Calculated properties

harmonic transition-state theory on RPBE//rev-vdW-DF2 run on reaction Ru(acac)2(CO)2* → Ru(acac)2(CO)* + CO* on Ru(0001), acac: acetylacetonate (remark: the reactant is unbound in this method, so this means little) finished: log10 of the forward rate coefficient in s⁻¹ at 200 °C = 12.0, log10 of the forward rate coefficient in s⁻¹ at 300 °C = 12.2, log10 of the forward rate coefficient in s⁻¹ at 400 °C = 12.3
harmonic transition-state theory on r2SCAN+rVV10//rev-vdW-DF2 run on elementary step AlHBr* + * → AlBr* + H* on Mo(110) (remark: the same calculation in rev-vdW-DF2 missed its lab check on barriers; a bond is so stretched that an adsorbate may be little more than its pieces) finished: log10 of the forward rate coefficient in s⁻¹ at 200 °C = 11.8, log10 of the forward rate coefficient in s⁻¹ at 300 °C = 12.1, log10 of the forward rate coefficient in s⁻¹ at 400 °C = 12.3
harmonic transition-state theory on RPBE//rev-vdW-DF2 run on N2H4(ads) → NH2NH(ads) + H(ads) on Rh(111) at a Cl precoverage of 6.0 nm⁻², 1.01 nm² cell finished: log10 of the forward rate coefficient in s⁻¹ at 200 °C = 2.4, log10 of the forward rate coefficient in s⁻¹ at 300 °C = 4.4, log10 of the forward rate coefficient in s⁻¹ at 400 °C = 5.8, log10 k_b (s⁻¹ per site, unit coverages) at 300 °C = 6.2
harmonic transition-state theory on RPBE//rev-vdW-DF2 run on the reaction Ta(NH3)I* → TaI* + NH3* on N-terminated ε-TaN(10-11) finished: log10 of the forward rate coefficient in s⁻¹ at 200 °C = 6.1, log10 of the forward rate coefficient in s⁻¹ at 300 °C = 7.1, log10 of the forward rate coefficient in s⁻¹ at 400 °C = 7.8, log10 k_b (s⁻¹ per site, unit coverages) at 300 °C = 4.1
harmonic transition-state theory on optB88-vdW//rev-vdW-DF2 run on elementary step CF3C(O)O* + * → CF2C(O)O* + F* on Ir(111) (remark: the same calculation in rev-vdW-DF2 missed its lab check on barriers; the barrier may be too low, as DFT didn't follow the whole path) finished: log10 of the forward rate coefficient in s⁻¹ at 200 °C = -1.5, log10 of the forward rate coefficient in s⁻¹ at 300 °C = 1.0, log10 of the forward rate coefficient in s⁻¹ at 400 °C = 2.8, log10 k_b (s⁻¹ per site, unit coverages) at 300 °C = 4.4
harmonic transition-state theory on optB88-vdW//rev-vdW-DF2 run on elementary step CHCHCHCHCHO* + * → CHCHCCHCHO* + H* on Cu(111) (remark: the same calculation in rev-vdW-DF2 missed its lab check on barriers) finished: log10 of the forward rate coefficient in s⁻¹ at 200 °C = 2.7, log10 of the forward rate coefficient in s⁻¹ at 300 °C = 4.6, log10 of the forward rate coefficient in s⁻¹ at 400 °C = 5.9, log10 k_b (s⁻¹ per site, unit coverages) at 300 °C = 8.0
harmonic transition-state theory on rev-vdW-DF2 run on elementary step AlClF* → AlF* + Cl* at the Al/Ni-terminated (110) surface of NiAl (remark: this method missed its lab check on barriers; the saddle has no imaginary mode on a rigid slab) finished: log10 of the forward rate coefficient in s⁻¹ at 200 °C = 6.4, log10 of the forward rate coefficient in s⁻¹ at 300 °C = 7.5, log10 of the forward rate coefficient in s⁻¹ at 400 °C = 8.3, log10 k_b (s⁻¹ per site, unit coverages) at 300 °C = 12.0
harmonic transition-state theory on RPBE//rev-vdW-DF2 run on reaction Ti(CH3)2(Cp)* → Ti(CH3)2* + (Cp)* on Si-terminated C49-TiSi2(021) (axes a < c < b) finished: log10 of the forward rate coefficient in s⁻¹ at 200 °C = -2.1, log10 of the forward rate coefficient in s⁻¹ at 300 °C = 0.7, log10 of the forward rate coefficient in s⁻¹ at 400 °C = 2.7